Formula; Symmetry; Method; Result
Mn3NiIr4; Pmmm, #47; DFT (r2SCAN); "3d-projected local density of states at the Fermi level per eV per manganese atom 0.33; 3d-projected local density of states at the Fermi level per eV per nickel atom 0.61; 5d-projected local density of states at the Fermi level per eV per iridium atom 0.59"
Pd2CuZn5; I4/mmm, #139; DFT (r2SCAN); V/N 14 Å^3/atom
LaAuZn4; Cmcm; DFT (r2SCAN); "bandwidth of hyperbolic dispersion 0.00 eV; average interband ε₂ between 800 and 2500 nm 57"
Ba2PdAg3Sb4; P-4m2, #115; r²SCAN+rVV10; ρ_calc 7.57 g cm⁻³